| Crystal | Space group | Method | Result |
|---|---|---|---|
| triclinic SnGeO | P$\bar{1}$, no. 2 | r2SCAN+rVV10 | average volume per atom 19 Å³/atom |
| hexagonal GaVTi$_{2}$ | P$\bar{6}$m2, no. 187 | r2SCAN meta-GGA | formation energy per atom -0.3 eV/atom |